{"formula": "loss of one O atom from adsorbed HCOOH to the Ru(0001) surface, leaving CHOH* and O*, at a CO precoverage of 9.8 per nm²", "case": "surface cell area 1.02 nm²", "xc": "RPBE//rev-vdW-DF2", "activation energy (E_a) relative to the adsorbed reactant state [eV]": 1.88, "E_TS − E(separately adsorbed products) [eV]": 1.36, "change in transition-state energy from the clean surface, with both energies relative to the gas [eV]": 1.08}
{"formula": "splitting of surface-bound BH into boron and hydrogen adatoms on the (110) face of molybdenum precovered with 8.9 chlorine atoms per square nanometer", "case": "surface cell area 1.12 nm²", "xc": "rev-vdW-DF2", "remark": "this method missed its lab check on clean surfaces' barriers; the barrier may be too high, as the path starts above the reactants' lowest state; the layer rearranges into a higher form than its reference, and a lower one may exist", "activation energy (E_a) relative to the adsorbed reactant state [eV]": 1.02, "change in transition-state energy from the clean surface, with both energies relative to the gas [eV]": 1.23}
{"formula": "SiHF* dissociation to SiH* + F* at the (211) surface of rhodium", "xc": "optB88-vdW//rev-vdW-DF2", "remark": "the same calculation in rev-vdW-DF2 missed its lab check", "activation energy (E_a) relative to the adsorbed reactant state [eV]": 1.01}